Calculated properties

crystal & system & functional & remark & result \\
\hline
Si$_{2}$H$_{6}$* → 2 SiH$_{3}$* on Cl-precovered Mo(321) (7.2 Cl/nm²) & 1.11 nm² of surface per periodic cell & rev-vdW-DF2 & this method missed its lab check on clean surfaces' barriers; the layer rearranges into a higher form than its reference, and a lower one may exist; an adsorbed state may be short-lived; it may split as it lands; only an estimate, as no saddle converged & barrier height from the adsorbed reactant to the transition state 0.28 eV \\
reaction Rh(hfac)(CO)2* → Rh(CO)2* + hfac* on Rh(211) precovered with 5.6 CH3 per nm² & 1.78 nm² cell, hfac: hexafluoroacetylacetonate & r2SCAN+rVV10//rev-vdW-DF2 & the same calculation in rev-vdW-DF2 missed its lab check on clean surfaces' barriers; a lower path may have been missed; only an estimate, as no saddle converged; the slab's lower magnetic state isn't used; DFT didn't follow the whole path & barrier height from the adsorbed reactant to the transition state 0.61 eV; energy of the activated complex relative to the reactant in the gas phase -2.05 eV \\
NH$_{3}$* → NH$_{2}$* + H* on Ru(0001) precovered with 2.9 CH$_{2}$CHCH$_{2}$/nm² & 1.02 nm² of surface per periodic cell & rev-vdW-DF2 & this method missed its lab check on clean surfaces' barriers & barrier height from the adsorbed reactant to the transition state 0.97 eV; reverse reaction barrier with respect to separately adsorbed products 1.49 eV; ΔE$_{TS}$ relative to the clean surface (gas-phase reference for both) 0.26 eV \\
surface reaction COOH_ads → CO$_{2}$_ads + H_ads on Ti$_{5}$Si$_{3}$(0001), Si/Ti termination & - & optB88-vdW//rev-vdW-DF2 & the same calculation in rev-vdW-DF2 missed its lab check; the program warned about an electronic state & barrier height from the adsorbed reactant to the transition state 0.79 eV \\
the reaction NiCp(NO)* → Ni(cyclo[CCHCHCHCH])(NO)* + H* on Si-terminated NiSi2(111) precovered with 15.6 Ni per nm² & 1.15 nm² cell & r2SCAN+rVV10//rev-vdW-DF2 & the same calculation in rev-vdW-DF2 missed its lab check on clean surfaces' barriers & barrier height from the adsorbed reactant to the transition state 0.69 eV; energy of the activated complex relative to the reactant in the gas phase -2.33 eV \\
HCHO* → HCO* + H* on Cp-precovered Ir(111) (1.9 Cp/nm²) & 1.61 nm² of surface per periodic cell & rev-vdW-DF2 & this method missed its lab check on clean surfaces' barriers; the layer has a lower arrangement that the search missed; the saddle is mainly another motion than the bond's breaking & barrier height from the adsorbed reactant to the transition state 0.15 eV; reverse reaction barrier with respect to separately adsorbed products 0.73 eV \\
reaction SiH2Cl2* → SiHCl2* + H* on Si-terminated PtSi(011) (axes b < a < c) precovered with 3.8 CH3 per nm² & 1.58 nm² of surface per periodic cell & RPBE//rev-vdW-DF2 & the reactant is unbound in this method, so this means little & barrier height from the adsorbed reactant to the transition state 0.37 eV \\
reaction Ti(N(CH3)2)3(Cp)* → Ti(N(CH3)2)2(Cp)* + N(CH3)2* on N/Ti-terminated TiN(100) & - & rev-vdW-DF2 & this method missed its lab check & barrier height from the adsorbed reactant to the transition state 1.17 eV \\
the reaction Al(dmap)I* → AlI* + dmap* on Al/Cu-terminated η2-CuAl(001) (axes b < c < a) & dmap: 1-dimethylamino-2-propoxide & r2SCAN+rVV10//rev-vdW-DF2 & the same calculation in rev-vdW-DF2 missed its lab check; DFT didn't follow the whole path & barrier height from the adsorbed reactant to the transition state 1.34 eV \\
Al(CH$_{3}$)$_{2}$BrCl* → Al(CH$_{3}$)$_{2}$Cl* + Br* step on Al-terminated D0₂₃-ZrAl$_{3}$(110) & - & rev-vdW-DF2 & this method missed its lab check; DFT didn't follow the whole path & barrier height from the adsorbed reactant to the transition state 0.44 eV \\
reaction SiCl$_{3}$CH$_{3}$* → CH$_{3}$* + SiCl$_{3}$* on Si/Ti-terminated C54-TiSi$_{2}$(131) (axes a < b < c) & - & rev-vdW-DF2 & this method missed its lab check; the path may rise further; only an estimate, as no saddle converged; further bonds break past the saddle & barrier height from the adsorbed reactant to the transition state 0.60 eV; energy of the activated complex relative to the reactant in the gas phase -0.35 eV \\
Ru(CO)$_{4}$(ads) → Ru(CO)$_{3}$(ads) + CO(ads) on the Al-terminated (100) surface of RuAl at a CH$_{3}$CH(CH$_{2}$)CH$_{3}$ precoverage of 1.9 nm⁻² & 1.07 nm² of surface per periodic cell & rev-vdW-DF2 & this method missed its lab check on clean surfaces' barriers; an adsorbed state may be short-lived; it may split as it lands; the top lies below the separated reactants or products & barrier height from the adsorbed reactant to the transition state -0.03 eV \\
step Al(CH$_{3}$CH(CH$_{2}$)CH$_{3}$)2(CH$_{2}$CHCH$_{2}$)* -> Al(CH$_{3}$CH(CH$_{2}$)CH$_{3}$)2* + CH$_{2}$CHCH$_{2}$* on the Al-terminated NiAl(100) slab & - & optB88-vdW//rev-vdW-DF2 & the same calculation in rev-vdW-DF2 missed its lab check & barrier height from the adsorbed reactant to the transition state 0.26 eV; energy of the activated complex relative to the reactant in the gas phase -2.92 eV \\
reaction SiHCl3* → SiHCl2* + Cl* on Si-terminated CoSi2(111) precovered with 2.7 Me-amd per nm² & 1.49 nm² cell, Me-amd: N,N'-dimethylacetamidinate & optB88-vdW//rev-vdW-DF2 & the same calculation in rev-vdW-DF2 missed its lab check on clean surfaces' barriers; the layer has a lower arrangement that the search missed; the barrier may be too low, as DFT didn't follow the whole path & barrier height from the adsorbed reactant to the transition state 0.80 eV; energy of the activated complex relative to the reactant in the gas phase 0.21 eV \\
reaction hfac* → CF2C(O)CHC(CF3)O* + F* on Al/Cu-terminated θ-CuAl2(101) & hfac: hexafluoroacetylacetonate & optB88-vdW//rev-vdW-DF2 & the same calculation in rev-vdW-DF2 missed its lab check; the surface itself rearranges & barrier height from the adsorbed reactant to the transition state 0.21 eV \\
CH$_{3}$C(C)(CH$_{3}$)NH$_{2}$* dissociation into CH$_{3}$C(C)CH$_{3}$* and NH$_{2}$* on W(110) & - & r2SCAN+rVV10//rev-vdW-DF2 & the same calculation in rev-vdW-DF2 missed its lab check & barrier height from the adsorbed reactant to the transition state 0.83 eV \\
splitting of chemisorbed CHCC into adsorbed CCC and a hydrogen adatom on Si-terminated Mo$_{5}$Si$_{3}$(110) & - & rev-vdW-DF2 & this method missed its lab check & barrier height from the adsorbed reactant to the transition state 1.06 eV \\
reaction HfCpN* → Hf(Cp)* + N* on Hf/N-terminated HfN(100) & - & RPBE//rev-vdW-DF2 & - & barrier height from the adsorbed reactant to the transition state 2.49 eV \\
MoO$_{2}$Cl$_{2}$(a) → MoOCl$_{2}$(a) + O(a) on Si-terminated Mo$_{3}$Si(110) predosed to a coverage of 17.7 Mo atoms/nm² & 1.35 nm² of surface per periodic cell & r2SCAN+rVV10//rev-vdW-DF2 & the same calculation in rev-vdW-DF2 missed its lab check on clean surfaces' barriers; an adsorbed state may be short-lived; it may split as it lands; the barrier may be far too high, as the path may not begin at the reactant's lowest pose & barrier height from the adsorbed reactant to the transition state 0.52 eV \\
decomposition of surface-bound CHCHC to surface-bound CHC and CH on aluminum-terminated Ni$_{2}$Al$_{3}$(10-11) & - & RPBE//rev-vdW-DF2 & a much lower path may exist & barrier height from the adsorbed reactant to the transition state 1.61 eV \\
SiH$_{4}$* dissociation into SiH$_{3}$* and H* on the Si-terminated (112) surface of tetragonal WSi$_{2}$ with 8.0 preadsorbed Cl atoms per nm² & 1.24 nm² of surface per periodic cell & optB88-vdW//rev-vdW-DF2 & the same calculation in rev-vdW-DF2 missed its lab check on clean surfaces' barriers; the surface itself rearranges; the layer rearranges into a lower form than its reference; the layer has a lower arrangement that the search missed; counts from the reactant's rearranged layer; may include a further rebuilding of the surface & barrier height from the adsorbed reactant to the transition state 1.79 eV \\
surface reaction CCHC(O)O_ads → CCHCO_ads + O_ads on single-crystal Pt(111) & - & optB88-vdW//rev-vdW-DF2 & the same calculation in rev-vdW-DF2 missed its lab check & barrier height from the adsorbed reactant to the transition state 1.34 eV \\
the reaction Ta(N(CH3)2)5(NH3)* → Ta(N(CH3)2)5(NH2)* + H* on N-terminated ε-TaN(10-11) & - & r2SCAN+rVV10//rev-vdW-DF2 & the same calculation in rev-vdW-DF2 missed its lab check; further bonds break past the saddle & barrier height from the adsorbed reactant to the transition state 0.95 eV \\
reaction Ni(Me-amd)2* → Ni(CH3NC(CH3)NCH2)(Me-amd)* + H* on Ni/Si-terminated NiSi(111) precovered with 5.2 Cl per nm² & 1.54 nm² cell, Me-amd: N,N'-dimethylacetamidinate & RPBE//rev-vdW-DF2 & the layer rearranges into a higher form than its reference, and a lower one may exist; the search may have missed a lower arrangement of the layer & barrier height from the adsorbed reactant to the transition state 1.13 eV; energy of the activated complex relative to the reactant in the gas phase 0.60 eV; ΔE$_{TS}$ relative to the clean surface (gas-phase reference for both) 1.56 eV \\
reaction CO* → C* + O* on Al/Co-terminated CoAl(110) precovered with 6.6 AlCl per nm² & 0.91 nm² of surface per periodic cell & optB88-vdW//rev-vdW-DF2 & the same calculation in rev-vdW-DF2 missed its lab check on clean surfaces' barriers & barrier height from the adsorbed reactant to the transition state 2.13 eV; reverse reaction barrier with respect to separately adsorbed products 1.64 eV; ΔE$_{TS}$ relative to the clean surface (gas-phase reference for both) 0.28 eV \\